| crystal | system | theory | remark | quadrupole coupling C_Q of ¹⁷O [MHz] |
|---|---|---|---|---|
| amorphous InGaZnO4 of low density (4.75 g/cm³) | O atom (bonded to 1 In, 1 Ga and 2 Zn at 1.89 to 2.26 Å), defect-free, quenched sample 2 | LAK on r2SCAN geometries | such values missed their lab check; a learned potential made the glass | -2.98 |